Simulation summary

| Compound | Symmetry | Case | Method | Result |
|---|---|---|---|---|
| Cs₂NiAl₄Si₂ | I4/mmm | - | PBEsol | formation energy -0.21 eV per atom |
| skutterudite Sn₃Ir₂Se₃ | R-3 | - | HSE06 | computed least direct gap 1.13 eV |
| YMnSi | P4/nmm | - | r2SCAN | magnetic moment 0.00 μB per atom |
| Sc₃Rh₂Au₂ | I4/mmm | (001) facet | r2SCAN | work function 4.67 eV |